Computed values

gaseous Ni(CH2CHCH2)(CH3CH2O); ωB97M-V//ωB97X-D3(BJ); ground-state spin multiplicity (2S+1) 1
gaseous RuHCl5; ωB97M-V//ωB97X-D3(BJ) (remark: spin-contaminated; a species has a lower, rearranged form); ground-state spin multiplicity (2S+1) 3
gaseous Pt(NH2)3F3; ωB97M-V//ωB97X-D3(BJ) (remark: spin-contaminated); ground-state spin multiplicity (2S+1) 1
gaseous Rh(cyclo[CH2CHCHCHCHCH])(MeCp); ωB97M-V//ωB97X-D3(BJ); ground-state spin multiplicity (2S+1) 2
gaseous Pt(OH)(hfac)⁻, anion of: (hexafluoroacetylacetonato)(hydroxo)platinum; ωB97M-V//ωB97X-D3(BJ); multiplicity of the electronic ground state 2
gaseous Ni(CH3O)(EtCp); ωB97M-V//ωB97X-D3(BJ); ground-state spin multiplicity (2S+1) 3